Simulation summary

| formula | system | functional | remark | log10 of the reverse rate constant in s⁻¹ at 250 °C | decadic logarithm of the reaction probability per incident molecule at 250 °C |
|---|---|---|---|---|---|
| a-SiO2 slab with 4.1 surface OH per nm² | reaction O-H* + Hf(OtBu)4 → O-Hf(OtBu)3* + tBuOH (Hf(OtBu)4 = tetrakis(tert-butoxo)hafnium) at a full inhibitor layer of trimethoxy(propyl)silane (bound by Si(nPr)(OMe)3 + H* → SiC5H13O2* + CH4O; 2.8 per nm²), less one molecule per cell,, 1.45 nm² cell, gas at 10 Pa | transition-state theory on ωB97M-V//r²SCAN+rVV10 | not checked against measurements; one patch of a glass that a learned potential made; the slab has a lower form; with estimated vibrations | 9.2 | -15.9 |